m-hafnium(IV) oxide, O<sub>i</sub>-Si<sub>Hf</sub>, ground-state configuration in each charge state; DFT-HSE06 (remark: not checked against measurements); thermodynamic transition level ε(0/-2) relative to the valence band maximum at a hydrostatic volumetric strain of -1.5%: 2.440 eV; thermodynamic transition level ε(0/-2) relative to the valence band maximum at a hydrostatic volumetric strain of +1.5%: 2.587 eV; (0/-2) charge transition level above the VBM at -2% biaxial strain in the (001) plane: 2.577 eV; (0/-2) charge transition level above the VBM at +2% biaxial strain in the (001) plane: 2.536 eV; CTL (0/-2) referenced to the valence band edge at -1% strain, uniaxial loading along [100]: 2.535 eV; CTL (0/-2) referenced to the valence band edge at +1% strain, uniaxial loading along [100]: 2.482 eV
theta-aluminum(III) oxide, V<sub>O</sub>-Si<sub>Al</sub>, ground-state configuration in each charge state; DFT-HSE06 (remark: the supercell may bias an open shell's anisotropy; not checked against measurements); thermodynamic transition level ε(0/-1) relative to the valence band maximum at a hydrostatic volumetric strain of -1.5%: 6.057 eV; thermodynamic transition level ε(0/-1) relative to the valence band maximum at a hydrostatic volumetric strain of +1.5%: 5.955 eV; (0/-1) charge transition level above the VBM at -2% biaxial strain in the (001) plane: 6.112 eV; (0/-1) charge transition level above the VBM at +2% biaxial strain in the (001) plane: 5.860 eV; CTL (0/-1) referenced to the valence band edge at -1% strain, uniaxial loading along [100]: 5.993 eV; CTL (0/-1) referenced to the valence band edge at +1% strain, uniaxial loading along [100]: 6.020 eV
wurtzite AlN (P63mc), interstitial H next to interstitial N, in its lowest form at each charge; DFT-HSE06 (remark: not checked against measurements); thermodynamic transition level ε(0/-2) relative to the valence band maximum at a hydrostatic volumetric strain of -1.5%: 4.398 eV; thermodynamic transition level ε(0/-2) relative to the valence band maximum at a hydrostatic volumetric strain of +1.5%: 4.377 eV; (0/-2) charge transition level above the VBM at -2% biaxial strain in the (001) plane: 4.700 eV; (0/-2) charge transition level above the VBM at +2% biaxial strain in the (001) plane: 4.200 eV; CTL (0/-2) from the valence band edge at -1% strain, [100] uniaxial loading, most favourable orientation: 4.465 eV; CTL (0/-2) from the valence band edge at +1% strain, [100] uniaxial loading, most favourable orientation: 4.357 eV
diamond cubic Si (Fd-3m), Tc on Si's site, in its lowest form at each charge; DFT-HSE06; thermodynamic transition level ε(+1/0) relative to the valence band maximum at a hydrostatic volumetric strain of -1.5%: 0.007 eV; thermodynamic transition level ε(+1/0) relative to the valence band maximum at a hydrostatic volumetric strain of +1.5%: 0.043 eV
ordered Hf<sub>0.5</sub>Zr<sub>0.5</sub>O<sub>2</sub> (Pc), Au<sub>Hf</sub>, ordered alloy, lowest-energy configuration for each charge state; DFT-HSE06 (remark: the supercell may bias an open shell's anisotropy; not checked against measurements); thermodynamic transition level ε(+1/0) relative to the valence band maximum at a hydrostatic volumetric strain of -1.5%: 1.302 eV; thermodynamic transition level ε(+1/0) relative to the valence band maximum at a hydrostatic volumetric strain of +1.5%: 1.387 eV; (+1/0) charge transition level above the VBM at -2% biaxial strain in the (001) plane: 1.194 eV; (+1/0) charge transition level above the VBM at +2% biaxial strain in the (001) plane: 1.558 eV; CTL (+1/0) referenced to the valence band edge at -1% strain, uniaxial loading along [100]: 1.272 eV; CTL (+1/0) referenced to the valence band edge at +1% strain, uniaxial loading along [100]: 1.412 eV
4H-carborundum, F<sub>i</sub>-Cl<sub>C</sub>, ground-state configuration in each charge state; DFT-HSE06 (remark: its two charges lie on unlike sites or axes; not checked against measurements); thermodynamic transition level ε(+2/+1) relative to the valence band maximum at a hydrostatic volumetric strain of -1.5%: 2.282 eV; thermodynamic transition level ε(+2/+1) relative to the valence band maximum at a hydrostatic volumetric strain of +1.5%: 2.217 eV; (+2/+1) charge transition level above the VBM at -2% biaxial strain in the (001) plane: 2.163 eV; (+2/+1) charge transition level above the VBM at +2% biaxial strain in the (001) plane: 2.130 eV; CTL (+2/+1) from the valence band edge at -1% strain, [100] uniaxial loading, most favourable orientation: 2.197 eV; CTL (+2/+1) from the valence band edge at +1% strain, [100] uniaxial loading, most favourable orientation: 2.209 eV
InGaZnO<sub>4</sub> (indium gallium zinc oxide) (P2/m), Zn<sub>Ga</sub>-Ga<sub>Zn</sub>, no cation disorder, lowest-energy defect geometry at each charge; DFT-HSE06 (remark: the supercell may bias an open shell's anisotropy; its two charges lie on unlike sites or axes; not checked against measurements); thermodynamic transition level ε(+1/0) relative to the valence band maximum at a hydrostatic volumetric strain of -1.5%: 0.184 eV; thermodynamic transition level ε(+1/0) relative to the valence band maximum at a hydrostatic volumetric strain of +1.5%: 0.305 eV; (+1/0) charge transition level above the VBM at -2% biaxial strain in the (001) plane: 0.372 eV; (+1/0) charge transition level above the VBM at +2% biaxial strain in the (001) plane: 0.165 eV; CTL (+1/0) referenced to the valence band edge at -1% strain, uniaxial loading along [100]: 0.239 eV; CTL (+1/0) referenced to the valence band edge at +1% strain, uniaxial loading along [100]: 0.246 eV
alpha-quartz SiO2 (P3221), N on O's site next to interstitial Cu, in its lowest form at each charge; DFT-HSE06 (remark: the supercell may bias an open shell's anisotropy; not checked against measurements); thermodynamic transition level ε(+2/+1) relative to the valence band maximum at a hydrostatic volumetric strain of -1.5%: 0.687 eV; thermodynamic transition level ε(+2/+1) relative to the valence band maximum at a hydrostatic volumetric strain of +1.5%: 0.640 eV; (+2/+1) charge transition level above the VBM at -2% biaxial strain in the (001) plane: 0.734 eV; (+2/+1) charge transition level above the VBM at +2% biaxial strain in the (001) plane: 0.569 eV; CTL (+2/+1) from the valence band edge at -1% strain, [100] uniaxial loading, most favourable orientation: 0.694 eV; CTL (+2/+1) from the valence band edge at +1% strain, [100] uniaxial loading, most favourable orientation: 0.643 eV